Calculated properties

Task: estimate the r2SCAN result for BaLa2Cu2N3 in #139.
Answer: net magnetic moment 0.0 μB/atom

Task: estimate the r2SCAN result for SrLaInSiO6 in #146.
Answer: net magnetic moment 0.0 μB/atom